Calculated properties

Task: estimate the r2SCAN+U result for CoAgK₂F₆ in Immm, No. 71.
Answer: V_zz(Co) 21.0 ×10²¹ V/m², η_Q(Co) 0.07, Co quadrupolar coupling constant C_Q (absolute value) 213 MHz and highest Co NQR frequency 45.6 MHz

Task: estimate the DFT-r2SCAN result for Li₇AsN₄ in P4₂/nmc, No. 137.
Answer: V_zz(As) 0.57 ×10²¹ V/m², η_Q(As) 0.00, As quadrupolar coupling constant C_Q (absolute value) 4.28 MHz, highest As NQR frequency 2.14 MHz, V_zz(N) 6.17 ×10²¹ V/m² and η_Q(N) 0.28

Task: estimate the DFT-r2SCAN result for GaCu₃Ca₂Ge₄ in P4̄m2, No. 115.
Answer: V_zz(Ca) 1.37 ×10²¹ V/m², η_Q(Ca) 0.42, Ca quadrupolar coupling constant C_Q (absolute value) 1.35 MHz, highest Ca NQR frequency 0.284 MHz, V_zz(Ga) -3.17 ×10²¹ V/m² and η_Q(Ga) 0.00

Q: What does r2SCAN+rVV10 give for PdSr₂Ge in R3m, No. 160?
A: The V_zz(Pd) is 11.9 ×10²¹ V/m², the η_Q(Pd) is 0.00, the Pd quadrupolar coupling constant C_Q (absolute value) is 189 MHz, the highest Pd NQR frequency is 56.8 MHz, the V_zz(Ge) is 2.73 ×10²¹ V/m² and the η_Q(Ge) is 0.00.

Task: estimate the r2SCAN+rVV10 result for SrGeAs₂ in I4̄2d, No. 122.
Answer: V_zz(Sr) 5.14 ×10²¹ V/m², η_Q(Sr) 0.00, Sr quadrupolar coupling constant C_Q (absolute value) 37.9 MHz, highest Sr NQR frequency 6.32 MHz, V_zz(Ge) 5.92 ×10²¹ V/m² and η_Q(Ge) 0.00

Task: estimate the DFT-r2SCAN result for IrSnGaS₂ in Cm, No. 8.
Answer: V_zz(Ga) -14.6 ×10²¹ V/m², η_Q(Ga) 0.06, Ga quadrupolar coupling constant C_Q (absolute value) 60.2 MHz, highest Ga NQR frequency 30.1 MHz, V_zz(Sn) -32.5 ×10²¹ V/m² and η_Q(Sn) 0.77

Task: estimate the r2SCAN+rVV10 result for AgYCaTe₃ in Pnma, No. 62.
Answer: V_zz(Ag) 1.23 ×10²¹ V/m², η_Q(Ag) 0.80, V_zz(Ca) -1.28 ×10²¹ V/m², η_Q(Ca) 0.94, Ca quadrupolar coupling constant C_Q (absolute value) 1.26 MHz and highest Ca NQR frequency 0.245 MHz

Task: estimate the r2SCAN+U result for MnTa2O6 in P42/mnm.
Answer: V_zz(Mn) 2.58 ×10²¹ V/m², η_Q(Mn) 0.77, Mn quadrupolar coupling constant C_Q (absolute value) 20.6 MHz, highest Mn NQR frequency 5.65 MHz, V_zz(Ta) 8.85 ×10²¹ V/m² and η_Q(Ta) 0.39

Task: estimate the DFT-r2SCAN result for ZnRu₅Zr₂B₂ in P4/mbm, No. 127.
Answer: V_zz(Zr) 5.41 ×10²¹ V/m², η_Q(Zr) 0.81, Zr quadrupolar coupling constant C_Q (absolute value) 23.0 MHz, highest Zr NQR frequency 6.28 MHz, V_zz(Zn) 0.99 ×10²¹ V/m² and η_Q(Zn) 0.00

Task: estimate the r2SCAN+rVV10 result for BeCs₃Cl₅ in I4/mcm, No. 140.
Answer: V_zz(Be) 0.00 ×10²¹ V/m²

Q: What does DFT-r2SCAN give for FeMnVTi in P4mm, No. 99?
A: The V_zz(Fe) is -0.51 ×10²¹ V/m² and the η_Q(Fe) is 0.00.

Task: estimate the r2SCAN+rVV10 result for K₂RbAsCl₆ in R3, No. 146.
Answer: V_zz(Rb) 1.55 ×10²¹ V/m², η_Q(Rb) 0.00, Rb quadrupolar coupling constant C_Q (absolute value) 5.01 MHz, highest Rb NQR frequency 2.50 MHz, V_zz(As) -0.33 ×10²¹ V/m² and η_Q(As) 0.00

Task: estimate the r2SCAN+rVV10 result for GaAgFr₂Cl₆ in Fm3̄m, No. 225.
Answer: V_zz(Fr) 0.00 ×10²¹ V/m², V_zz(Ag) 0.00 ×10²¹ V/m², V_zz(Ga) 0.00 ×10²¹ V/m², V_zz(Cl) 16.5 ×10²¹ V/m², η_Q(Cl) 0.00 and Cl quadrupolar coupling constant C_Q (absolute value) 32.6 MHz

Task: estimate the DFT-r2SCAN result for In₂AuSr in Cmcm, No. 63.
Answer: V_zz(Sr) 4.87 ×10²¹ V/m², η_Q(Sr) 0.63, Sr quadrupolar coupling constant C_Q (absolute value) 35.9 MHz, highest Sr NQR frequency 5.79 MHz, V_zz(In) 6.63 ×10²¹ V/m² and η_Q(In) 0.62

Q: What does DFT-r2SCAN give for NaGaSe₂O₆ in Pnma, No. 62?
A: The V_zz(Na) is 0.31 ×10²¹ V/m², the η_Q(Na) is 0.71, the Na quadrupolar coupling constant C_Q (absolute value) is 0.768 MHz, the highest Na NQR frequency is 0.415 MHz, the V_zz(Ga) is -2.59 ×10²¹ V/m² and the η_Q(Ga) is 0.02.

Q: What does DFT-r2SCAN give for LaIrGeSi2 in I4mm?
A: The V_zz(La) is 0.71 ×10²¹ V/m², the η_Q(La) is 0.00, the La quadrupolar coupling constant C_Q (absolute value) is 3.54 MHz, the highest La NQR frequency is 0.758 MHz, the V_zz(Ge) is -8.14 ×10²¹ V/m² and the η_Q(Ge) is 0.00.